Computed values

With LDA, we obtain for MoSeTe in P63mc (remark: without LO-TO splitting) a highest zone-center phonon frequency of 325 cm⁻¹.
Calculations on the (11-20) surface of NaRuO2 in R-3m (4.7 Å film) with r2SCAN yield a net magnetic moment of 0.25 μB per atom.
With rev-vdW-DF2, we obtain for an ultrathin sheet of hexagonal ordered GaTe0.5Se0.5 in P63mc (thickness of 3 layers) (remark: doubtful) an ionization potential of 5.66 eV.
With PET-OMat-S (machine-learned potential), we obtain for P-site As (As_P) in trigonal Zn2SrP2 in P-3m1 (sublattice concentration 1/12) a substitution energy of 0.14 eV.
Calculations on neutral Cu on the Lu site (Cu_Lu) in cubic Cu5Lu in F-43m (24-atom supercell, Lu-rich conditions) with PET-OMat-S (machine-learned potential) yield a formation energy of 2.42 eV.
With PET-OMat-S (machine-learned potential), we obtain for the trigonal MoTiC(11-20) surface in P3m1 (6.0-Å-thick slab) a surface energy of 3.03 J/m².
Calculations on the trigonal ordered Ge0.75Si0.25(11-20) surface in P3m1 (H-passivated thin film, t = 6.0 Å) with PBE yield an electron affinity of 3.14 eV.
Calculations on a (001) surface slab of cobalt (~14 Å thick, outermost Co replaced by Fe) with PBEsol yield a work function of 4.85 eV.
With PBEsol, we obtain for the trigonal Al2InP2As(11-20) surface in P3m1 (6.0-Å-thick slab) a surface energy of 0.79 J/m².
Experiment gives MgO (Fm-3m) an ionisation energy of 9.1 eV (UPS). Calculations on the (001) surface of MgO in Pm-3n (6.6 Å film) with HSEsol yield an ionization potential of 5.13 eV.
With PBE, we obtain for the trigonal NiMnSeTe(11-20) surface in P3m1 (5.8-Å-thick slab) a largest spin moment on one atom of 3.507 μB.
With PBE, we obtain for a (111) surface slab of Ni3Pt (~8 Å thick, outermost Pt replaced by Ge) a density of states within about 0.2 eV of the Fermi level of 1.515 states/eV per atom, a spin polarisation near the Fermi level of -56.97 % and a largest spin moment on one atom of 0.547 μB.